Calculated properties

According to r2SCAN+rVV10, InAgSe2 [R-3m, No. 166] has a net spin moment of 0.00 μ_B/atom.
According to r2SCAN+U, Na5Mn2C2O14P2 [P-1, No. 2] (remark: the magnetic order is undecided) has a net spin moment of 0.36 μ_B/atom.
According to r2SCAN+rVV10, TaLiTeO6 [R3, No. 146] has a net spin moment of 0.00 μ_B/atom.
At the DFT-r2SCAN level, Pd8Ge2P [C2/m, No. 12] shows a net spin moment of 0.00 μ_B/atom.
According to DFT-r2SCAN, FeCa5Si6O18 [P-1, No. 2] (remark: the magnetic order is undecided) has a net spin moment of 0.13 μ_B/atom.
According to DFT-r2SCAN, CuBaTe2 [P2_1/c, No. 14] has a net spin moment of 0.00 μ_B/atom.
At the DFT-r2SCAN level, CaMg4Ga2 [Cmmm] shows a net spin moment of 0.00 μ_B/atom.
According to r2SCAN+rVV10, GaNa6As3 [P-1, No. 2] has a net spin moment of 0.00 μ_B/atom.
According to DFT-HSE06, CdAg2SiTe4 [Pc, No. 7] has a net spin moment of 0.00 μ_B/atom.
According to DFT-r2SCAN, AlNiCa2O5 [Ima2, No. 46] has a net spin moment of 0.11 μ_B/atom.
According to DFT-r2SCAN, Sn2Pd3 [Ibam, No. 72] has a net spin moment of 0.00 μ_B/atom.
According to DFT-r2SCAN, V4Sr4O11 [C2, No. 5] has a net spin moment of 0.00 μ_B/atom.